DFT results

compound & symmetry & theory & result \\
\hline
ε-VO(PO4) & Cc & r²SCAN & max. k_t² 19.2 %; largest d$_{33}$ over all crystal orientations 20.4 pC/N; maximum longitudinal piezoelectric stress coefficient 1.10 C/m²; maximum e$_{31}$,f 0.83 C/m²; highest longitudinal piezoelectric g constant 195.9 mV m/N; maximum piezoelectric energy-harvesting FOM (e$_{31}$,f)²/(ε_0ε_r) 6.7 GPa \\
Ag$_{10}$In$_6$P$_7$ & #115 & r²SCAN & ΔH$_f$ -0.13 eV atom⁻¹ \\